Computed values

| compound | case | method | remark | result |
|---|---|---|---|---|
| Hf(NEt2)4 adsorbed on Mo(110), with half a layer of O in threefold hollows (2×1) | coverage 0.55 per nm², intact | r2SCAN+rVV10 | at best metastable, as a reacted form is lower in r2SCAN+rVV10 | deformation energy of the surface 0.98 eV; deformation energy of the adsorbate 2.67 eV; adsorbate-surface interaction energy E_int at the adsorbed geometry -5.81 eV; nonlocal dispersion contribution to the adsorption energy -1.73 eV |
| SiH3 adsorbed on α-cristobalite SiO2(101) with 4.9 single silanols per nm² | coverage 0.61 per nm², intact | r2SCAN+rVV10 | - | deformation energy of the surface 0.00 eV; deformation energy of the adsorbate 0.00 eV; adsorbate-surface interaction energy E_int at the adsorbed geometry -0.21 eV; nonlocal dispersion contribution to the adsorption energy -0.12 eV; ΔE_ZPE on adsorption 0.03 eV; maximum harmonic frequency of the adsorbate 2242 1/cm |
| AlCl₃(ads) on surface-fluorinated wurtzite-structure ZnO(101̄0) with 11.9 F per 100 Å² | coverage 0.75 per nm², intact | r2SCAN+rVV10 | the surface is metastable, as it has a lower form; at best metastable, as a reacted form is lower in r2SCAN+rVV10; a bond of the surface opens | deformation energy of the surface 2.44 eV; deformation energy of the adsorbate 1.16 eV; adsorbate-surface interaction energy E_int at the adsorbed geometry -6.00 eV; nonlocal dispersion contribution to the adsorption energy -0.57 eV; ΔE_ZPE on adsorption 0.05 eV; maximum harmonic frequency of the adsorbate 792 1/cm |
| BuOH adsorbed on bare Cu(111) | coverage 1.14 per nm², intact | r2SCAN+rVV10 | - | deformation energy of the surface 0.04 eV; deformation energy of the adsorbate 0.03 eV; adsorbate-surface interaction energy E_int at the adsorbed geometry -0.93 eV; nonlocal dispersion contribution to the adsorption energy -0.43 eV |
| MoO₂Cl₂ on GaN(0001) with 75% of top Ga sites capped by NH₂ and 25% by NH₃ | coverage 0.95 per nm², intact | r2SCAN+rVV10 | the slab has an unscreened polarization field | deformation energy of the surface 0.73 eV; deformation energy of the adsorbate 0.97 eV; adsorbate-surface interaction energy E_int at the adsorbed geometry -2.38 eV; nonlocal dispersion contribution to the adsorption energy -0.37 eV; ΔE_ZPE on adsorption 0.02 eV; maximum harmonic frequency of the adsorbate 998 1/cm |
| HCN adsorbed on hydroxylated α-Al2O3(0001), with 15.3 bridging OH per nm² | coverage 0.73 per nm², intact | r2SCAN+rVV10 | - | deformation energy of the surface 0.04 eV; deformation energy of the adsorbate 0.04 eV; adsorbate-surface interaction energy E_int at the adsorbed geometry -0.50 eV; nonlocal dispersion contribution to the adsorption energy -0.10 eV; ΔE_ZPE on adsorption 0.03 eV; maximum harmonic frequency of the adsorbate 2984 1/cm |
| HF adsorbed on Si(111), with one H on each top Si atom | coverage 0.87 per nm², intact | r2SCAN+rVV10 | - | deformation energy of the surface 0.01 eV; deformation energy of the adsorbate 0.01 eV; adsorbate-surface interaction energy E_int at the adsorbed geometry -0.16 eV; nonlocal dispersion contribution to the adsorption energy -0.05 eV; ΔE_ZPE on adsorption 0.04 eV; maximum harmonic frequency of the adsorbate 3822 1/cm |
| bare m-HfO₂(1̄11) with adsorbed C₂H₆ | coverage 0.76 per nm², intact | r2SCAN+rVV10 | - | deformation energy of the surface 0.03 eV; deformation energy of the adsorbate 0.04 eV; adsorbate-surface interaction energy E_int at the adsorbed geometry -0.50 eV; nonlocal dispersion contribution to the adsorption energy -0.23 eV |
| Hf(NMe2)4 adsorbed on chlorinated rutile TiO2(110), with 2.6 terminal Cl and 2.6 bridging Cl per nm² | coverage 0.87 per nm², intact | r2SCAN+rVV10 | partly dissociated, with a bond stretched by over 18%; the gap nearly closes, so it's sensitive to the cell and method; at best metastable, as a reacted form is lower in r2SCAN+rVV10 | deformation energy of the surface 2.24 eV; deformation energy of the adsorbate 2.39 eV; adsorbate-surface interaction energy E_int at the adsorbed geometry -6.08 eV; nonlocal dispersion contribution to the adsorption energy -1.07 eV |
| iPrOH adsorbed on θ-TaN(0001), with a full layer of NH in the places of the next N | coverage 1.12 per nm², intact | r2SCAN+rVV10 | an idealized termination | deformation energy of the surface 0.05 eV; deformation energy of the adsorbate 0.01 eV; adsorbate-surface interaction energy E_int at the adsorbed geometry -0.58 eV; nonlocal dispersion contribution to the adsorption energy -0.30 eV |
| SiH₃Cl adsorption complex on clean W(110) | coverage 0.88 per nm², intact | r2SCAN+rVV10 | at best metastable, as a reacted form is lower in r2SCAN+rVV10 | deformation energy of the surface 0.18 eV; deformation energy of the adsorbate 2.65 eV; adsorbate-surface interaction energy E_int at the adsorbed geometry -6.02 eV; nonlocal dispersion contribution to the adsorption energy -0.35 eV; ΔE_ZPE on adsorption -0.05 eV; maximum harmonic frequency of the adsorbate 1677 1/cm |
| AlCl3 adsorbed on hydroxylated monoclinic ZrO2(001), with 7.5 bridging OH per nm² | coverage 0.93 per nm², intact | r2SCAN+rVV10 | - | deformation energy of the surface 2.30 eV; deformation energy of the adsorbate 2.76 eV; adsorbate-surface interaction energy E_int at the adsorbed geometry -7.90 eV; nonlocal dispersion contribution to the adsorption energy -0.52 eV; ΔE_ZPE on adsorption 0.04 eV; maximum harmonic frequency of the adsorbate 557 1/cm |
| HfCl₄ on clean C54-TiSi₂(001) | coverage 0.64 per nm², intact | r2SCAN+rVV10 | partly dissociated, with a bond stretched by over 18%; the thin slab distorts; the surface is metastable, as it has a lower form | deformation energy of the surface 0.52 eV; deformation energy of the adsorbate 3.39 eV; adsorbate-surface interaction energy E_int at the adsorbed geometry -7.41 eV; nonlocal dispersion contribution to the adsorption energy -0.60 eV; ΔE_ZPE on adsorption 0.02 eV; maximum harmonic frequency of the adsorbate 323 1/cm |
| otherwise bare TiN(100) slab with adsorbed InMe3 | coverage 0.86 per nm², intact | r2SCAN+rVV10 | - | deformation energy of the surface 0.11 eV; deformation energy of the adsorbate 0.30 eV; adsorbate-surface interaction energy E_int at the adsorbed geometry -1.89 eV; nonlocal dispersion contribution to the adsorption energy -0.54 eV |
| SiCl₄ on AlN(101̄0) with full NH₂ coverage of the top Al atoms and full H coverage of the top N atoms (one per atom) | coverage 1.08 per nm², intact | r2SCAN+rVV10 | - | deformation energy of the surface 1.41 eV; deformation energy of the adsorbate 3.11 eV; adsorbate-surface interaction energy E_int at the adsorbed geometry -5.53 eV; nonlocal dispersion contribution to the adsorption energy -0.49 eV; ΔE_ZPE on adsorption 0.02 eV; maximum harmonic frequency of the adsorbate 479 1/cm |
| atomic N adsorbed on Si0.5Ge0.5(100)-(2×1), with one H on each dimer atom | coverage 0.82 per nm² | r2SCAN+rVV10 | one random arrangement of the alloy; at best metastable, as a reacted form is lower in r2SCAN+rVV10; a bond of the surface opens | deformation energy of the surface 1.29 eV; adsorbate-surface interaction energy E_int at the adsorbed geometry -5.53 eV; nonlocal dispersion contribution to the adsorption energy -0.07 eV; ΔE_ZPE on adsorption 0.10 eV; maximum harmonic frequency of the adsorbate 1059 1/cm |
| NH2 adsorbed on β-Si3N4(0001) with 6.0 NH2 and 6.0 NH per nm² | coverage 0.67 per nm², intact | r2SCAN+rVV10 | - | deformation energy of the surface 0.15 eV; deformation energy of the adsorbate 0.00 eV; adsorbate-surface interaction energy E_int at the adsorbed geometry -0.47 eV; nonlocal dispersion contribution to the adsorption energy -0.11 eV; ΔE_ZPE on adsorption 0.09 eV; maximum harmonic frequency of the adsorbate 3447 1/cm |
| HCl on the clean bixbyite In₂O₃(111) surface | coverage 0.56 per nm², intact | r2SCAN+rVV10 | at best metastable, as a reacted form is lower in r2SCAN+rVV10 | deformation energy of the surface 0.01 eV; deformation energy of the adsorbate 0.00 eV; adsorbate-surface interaction energy E_int at the adsorbed geometry -0.41 eV; nonlocal dispersion contribution to the adsorption energy -0.15 eV; ΔE_ZPE on adsorption 0.04 eV; maximum harmonic frequency of the adsorbate 2906 1/cm |
| SiCl2 adsorbed on Ru(0001), with a full layer of H in fcc hollows | coverage 0.99 per nm², intact | r2SCAN+rVV10 | a lower site may have been missed; a bond of the surface opens | deformation energy of the surface 1.01 eV; deformation energy of the adsorbate 0.00 eV; adsorbate-surface interaction energy E_int at the adsorbed geometry -3.47 eV; nonlocal dispersion contribution to the adsorption energy -0.39 eV; ΔE_ZPE on adsorption 0.06 eV; maximum harmonic frequency of the adsorbate 538 1/cm |
| SiMe2(NMe2)2 adsorbed on bare Ir(111) | coverage 0.98 per nm², intact | r2SCAN+rVV10 | - | deformation energy of the surface 0.28 eV; deformation energy of the adsorbate 0.85 eV; adsorbate-surface interaction energy E_int at the adsorbed geometry -3.18 eV; nonlocal dispersion contribution to the adsorption energy -1.10 eV |